Calculated properties

DFT (PBEsol) predicts that HfTi3O8 [Cmmm] (+1% biaxial strain in the (001) plane) has a longest Ti–neighbour distance in the first coordination sphere of 2.038 Å and a lattice strain perpendicular to the (001) planes of -0.612 %. DFT (PBEsol) gives TaWTi<sub>2</sub>Si<sub>4</sub> [No. 25] ((100)-plane biaxial strain: -1%) a longest Ti–neighbour distance in the first coordination sphere of 3.041 Å and a lattice strain perpendicular to the (100) planes of 1.207 %. DFT (PBEsol) predicts that baddeleyite-type titanium(IV) oxide (at a pressure of 12 GPa) has a longest Ti–neighbour distance in the first coordination sphere of 2.074 Å and a volume change of -5.672 %. DFT (PBE) predicts that HfTi2C3 [C2/m] (+1% uniaxial strain along [100]) has a longest Ti–neighbour distance in the first coordination sphere of 2.245 Å and an average Poisson strain of -0.217 %.